Calculated properties

rVV10 run on ordered MoSe0.5Te1.5 in P3m1, Cl_Se (site 2 of 2), 12.5% Cl-doped (remark: doubtful) finished: net spin magnetization integrated over the cell = 0.246 μB, max. atomic spin moment m_s = 0.079 μB
r²SCAN run on GeSi3O8 in Immm, neutral Si vacancy (site 1 of 2), 48-atom cell finished: net spin magnetization integrated over the cell = 3.926 μB, max. atomic spin moment m_s = 0.576 μB
r2SCAN+D4 run on thenardite (sodium sulfate) in Fddd, neutral V_Na, 42-atom simulation cell finished: net spin magnetization integrated over the cell = 1 μB, max. atomic spin moment m_s = 0.072 μB
WC run on ordered Ge2.5Si0.5N4 in Pm, Bi_Ge (site 1 of 5), 1/10 substitution (remark: doubtful) finished: net spin magnetization integrated over the cell = 0.347 μB, max. atomic spin moment m_s = 0.050 μB
mBJ run on AlInZnS4 in R3m, Sn_In, 1/4 substitution (remark: doubtful: the moment doesn't fit the electron count, so bands are partly filled on this k-mesh) finished: net spin magnetization integrated over the cell = 0.778 μB, max. atomic spin moment m_s = 0.207 μB
GGA-PBEsol run on ordered BiSbSe0.5Te2.5, neutral V_Te (site 3 of 5) in a sheet, 20-atom simulation cell (remark: doubtful) finished: net spin magnetization integrated over the cell = 0.212 μB, max. atomic spin moment m_s = 0.026 μB
HSE run on CuPt-ordered In0.5Ga0.5Sb, neutral Ga_Sb (next to 1 Ga and 3 In), 28-atom simulation cell (remark: doubtful) finished: net spin magnetization integrated over the cell = 0.000 μB
DFT-LDA run on beta-Si3N4 in P63/m, neutral N vacancy (site 2 of 2), 28-atom cell (remark: doubtful) finished: net spin magnetization integrated over the cell = 0.259 μB, max. atomic spin moment m_s = 0.088 μB
vdW-DF-C09 run on ordered GaTe0.75S0.25 in P3m1, As_Te (site 3 of 3), 16.7% As-doped (remark: doubtful) finished: net spin magnetization integrated over the cell = 0.102 μB, max. atomic spin moment m_s = 0.069 μB
GGA-PBE run on MnZnSe2 in R3m, Cr substituting for Mn (site 2 of 2), 25% Cr finished: net spin magnetization integrated over the cell = 19 μB, max. atomic spin moment m_s = 4.240 μB
WC run on 6H-zinc sulfide, neutral V_Zn (site 3 of 3), 36-atom simulation cell (remark: doubtful) finished: net spin magnetization integrated over the cell = 0.157 μB, max. atomic spin moment m_s = 0.041 μB
GGA-PBEsol run on molybdenum disulfide, Sb_S in a sheet, 12.5% Sb-doped finished: net spin magnetization integrated over the cell = 1 μB, max. atomic spin moment m_s = 0.132 μB
GGA-PBE run on BiSbTe3, neutral Te_Bi in a sheet, 20-atom simulation cell (remark: doubtful) finished: net spin magnetization integrated over the cell = 0.100 μB, max. atomic spin moment m_s = 0.023 μB
RPBE run on thallium tetrafluoroaluminate in I4/mcm, Ge_Al, 1/4 substitution finished: net spin magnetization integrated over the cell = 1 μB, max. atomic spin moment m_s = 0.375 μB
r2SCAN+D3(BJ) run on BiSb3Se4Te2, neutral V_Sb (site 3 of 3) in a sheet, 20-atom simulation cell (remark: doubtful) finished: net spin magnetization integrated over the cell = 0.089 μB, max. atomic spin moment m_s = 0.008 μB
r²SCAN run on epsilon-iron monosilicide, Sn_Si, 1/16 substitution (remark: doubtful: the moment doesn't fit the electron count, so bands are partly filled on this k-mesh) finished: net spin magnetization integrated over the cell = 17.55 μB, max. atomic spin moment m_s = 1.811 μB